{"compound": "intermetallic WRh3", "space_group": "#221", "system": "(111)-oriented surface, film thickness 11.0 Å", "method": "r²SCAN+SOC", "remark": "doubtful: it includes the strain energy of another functional's geometry", "specific surface energy [J/m2]": 2.39}
{"compound": "intermetallic Sr2Pd2Zn3", "space_group": "#12", "method": "MACE-MPA-0 (machine-learned potential)", "Hill-averaged shear modulus GH [GPa]": 22.27, "Hill-averaged Young's modulus [GPa]": 57.55, "Voigt-Reuss-Hill Poisson ratio ν_VRH": 0.292, "longitudinal wave speed cL in a polycrystal [km s⁻¹]": 3.512, "polycrystalline transverse sound velocity [km s⁻¹]": 1.902, "Debye characteristic temperature from elastic data [K]": 223.8}
{"compound": "intermetallic MgHfBi", "space_group": "#69", "method": "r²SCAN", "remark": "doubtful: the k-mesh, or the interpolation on it, may be too coarse", "unit-cell parameter a [Å]": 6.194, "cell length b [Å]": 6.210}
{"compound": "SrVSi2O7", "space_group": "Cmcm", "method": "GGA-PBEsol", "maximum spin magnetic moment on a single atom [μB]": 0.736}
{"compound": "Lu2ZrO5", "space_group": "Cmcm", "system": "(001) surface, 16.1 Å film", "method": "HISS+SOC", "remark": "doubtful: it includes the strain energy of another functional's geometry", "specific surface energy [J/m2]": 1.50}
{"compound": "Ga3Al2B3P8", "space_group": "P222", "method": "r²SCAN", "calculated electronic band gap [eV]": 1.07}
{"compound": "intermetallic FeRh3Al2", "space_group": "#123", "method": "MACE-MPA-0 (machine-learned potential)", "volume per atom [A^3/atom]": 13.6}
{"compound": "Ba2Au4Sn3Sb (barium gold tin antimonide)", "space_group": "#21", "system": "Ag(Au) defect (site 1 of 3), on 1 of 12 sublattice sites", "method": "HSE", "electronic DOS in a window of about ±0.4 eV centered on the Fermi energy [states/eV per atom]": 0.379}
{"compound": "ZrNCl", "system": "O(N) defect in a sheet, on 1 of 8 sublattice sites", "method": "MS1", "remark": "doubtful", "total spin magnetic moment of the cell [μB]": 0.333, "maximum spin magnetic moment on a single atom [μB]": 0.038}
{"compound": "AuNaKAsO4", "space_group": "#82", "method": "r²SCAN", "harmonic average of the effective mass of holes over crystal directions [m_e]": 2.849}
{"compound": "NbPtSi", "space_group": "Pnma", "system": "(010) surface, 5.7 Å film", "method": "HISS", "calculated electronic band gap [eV]": 0.00}
{"compound": "intermetallic Hf2ZnIn", "space_group": "#123", "system": "(110)-oriented surface, film thickness 6.4 Å", "method": "MS-PBEl", "remark": "doubtful: it includes the strain energy of another functional's geometry", "specific surface energy [J/m2]": 1.55}
{"compound": "Re2K4OCl10", "space_group": "#69", "system": "Tc(Re) defect, on 1 of 4 sublattice sites", "method": "r²SCAN", "remark": "not the ground state; doubtful: the cells may be in different spin or electronic states, so their differences needn't come from the stated change", "energy of substitution [eV]": -1.39}
{"compound": "CsNaHgTe2 (cesium sodium mercury telluride)", "space_group": "#12", "system": "neutral V(Hg) defect, 30-site supercell, all Δμ = 0 relative to the elemental phases", "method": "DFT-LDA", "remark": "doubtful: it includes the strain energy of another functional's geometry", "formation energy E_f [eV]": 2.10}
{"compound": "ZnAg2SiTe4", "space_group": "#82", "system": "I(Te) defect, on 1 of 20 sublattice sites", "method": "r²SCAN+D3(BJ)-ATM", "total spin magnetic moment of the cell [μB]": 1, "maximum spin magnetic moment on a single atom [μB]": 0.294}
{"compound": "NbSr2SbO7", "space_group": "#8", "method": "HSE", "remark": "doubtful: it includes the strain energy of another functional's geometry", "Sr2Nb2O7–Sr2Sb2O7 mixing energy (Cmc21 endmembers as reference) [meV/atom]": -11.76}
{"compound": "Cd2AlBiO6 (cadmium aluminum bismuth oxide)", "space_group": "#146", "system": "Zn(Cd) defect (site 2 of 2), on 1 of 8 sublattice sites", "method": "r²SCAN", "calculated largest gap near EF [eV]": 2.014, "calculated energy separation between the highest filled and lowest empty states [eV]": 1.284}
{"compound": "rock-salt InAs", "space_group": "Fm-3m", "system": "Se substituting for As, 1 in 16", "method": "DFT-LDA", "energy of substitution [eV]": -1.07}
{"compound": "NaCaCoH6 (sodium calcium cobalt hydride)", "space_group": "#216", "method": "TASK", "effective mass of electrons [m_e]": 0.72}
{"compound": "ZrAgZn2", "space_group": "Fm-3m", "system": "(110) surface, 11.3 Å film", "method": "r²SCAN", "average nearest-neighbor distance [Å]": 2.755, "separation of the film's two opposite outermost atomic planes [Å]": 9.636, "shortest interatomic contact [Å]": 2.725}
{"compound": "intermetallic Mg2NiAg", "space_group": "#225", "method": "GGA-PBEsol", "C44 [GPa]": 60.52, "Voigt-Reuss-Hill Poisson ratio ν_VRH": 0.331}
{"compound": "intermetallic Hf2Co2Au", "space_group": "#127", "system": "(101)-oriented surface, film thickness 10.2 Å", "method": "PET-OMat-S (machine-learned potential)", "specific surface energy [J/m2]": 1.81}
{"compound": "TiRh2Al", "space_group": "I4/mmm", "system": "(100) surface, 4.1 Å film", "method": "HSE", "electronic DOS in a window of about ±0.2 eV centered on the Fermi energy [states/eV per atom]": 0.575}
{"compound": "intermetallic Ta8Ni", "space_group": "#139", "system": "(110)-oriented surface, film thickness 13.5 Å", "method": "EAM (force field)", "specific surface energy [J/m2]": 2.03}